We ran HSE06+D3(BJ) on CN2OSe2 (P2_12_12_1) and found that its theoretical VBM–CBM gap is 1.91 eV. When Li2HgSiSe4 (Aem2) is calculated with PBEsol+D3(BJ), the m_h* (harmonic average over directions) is 0.903 m_0. We ran DFT-PBEsol on Y3SiN (Cmcm) ((001) biaxial strain, ε = +0.5%) and found that its volume is 20.3 Å^3/atom. When RuAgF6 (P-31c) (pressurized to 20 GPa) is calculated with DFT-HSE06, the theoretical VBM–CBM gap is 1.64 eV. When MgHg2S3 (Cc) is calculated with SCAN+rVV10, the volume is 24.3 Å^3/atom. We ran PBEsol+DMFT on rhombohedral BiFeO3 ((11-20) biaxial strain, ε = +1%) and found that its largest persistent d-electron local moment in the paramagnet is 4.691 Bohr magnetons and its maximum short-time (τ = 0) d-shell moment is 4.719 Bohr magnetons. We ran DFT-PBEsol on Pt3Ir2Co5 (P3m1) and found that its density of states within about 0.2 eV of the Fermi energy is 1.183 states/eV per atom, its spin polarisation near the Fermi level is -20.06 % and its maximum atom-resolved spin moment is 1.904 Bohr magnetons. When CaCuAuSn2 (P1) is calculated with SevenNet-0 (machine-learned potential), the volume is 23.4 Å^3/atom. We ran DFT-PBEsol on Ti2FeIr2PdAl2 (P-4m2) and found that its total magnetic moment per atom is 0.07 μB/atom. When Ru2Sn3Pb (Fmm2) is calculated with r2SCAN+rVV10, the density of states within about 0.2 eV of the Fermi energy is 0.658 states/eV per atom. When LaIrPd (Imma) ((001) biaxial strain, ε = +1.5%) is calculated with CHGNet 0.3.0 (machine-learned potential), the strain energy E_s is 2.633 meV/atom and the mean biaxial stress (tension positive) is 1.355 GPa. When Hf4Se7Te (P3m1) (-3% biaxial strain in the (0001) plane) is calculated with TASK, the density of states within about 0.4 eV of the Fermi energy is 0.134 states/eV per atom. When LiTaTe2 (P6_3/mmc) is calculated with DFT-r2SCAN, the m_h* (harmonic average over directions) is 0.793 m_0, the shear modulus (VRH average) is 36.57 GPa, the VRH Young's modulus is 90.07 GPa, the C11 is 119.0 GPa and the C12 is 30.43 GPa. When RhNiPt2Al4 (Imm2) (uniaxial [010] strain of -2.4%, laterally clamped) is calculated with HSEsol, the density of states within about 0.4 eV of the Fermi energy is 0.314 states/eV per atom. We ran HISS on HfPdAuAl (F-43m) and found that its volume is 17.0 Å^3/atom. We ran TASK on Ti3RuCoCu (I4/mmm) and found that its total magnetic moment per atom is 0.04 μB/atom.